Computed values

We ran DFT (r2SCAN) on Zn3AgTi2 [P4/mmm] and found that its plasma frequency is 4.36 eV, its rms Fermi velocity is 5.05 ×10⁵ m/s, its resistivity times mean free path is 13.9 ×10⁻¹⁶ Ω m², its lowest plasma frequency is 2.94 eV, its highest plasma frequency is 4.92 eV and its resistivity times mean free path along best axis is 11.2 ×10⁻¹⁶ Ω m².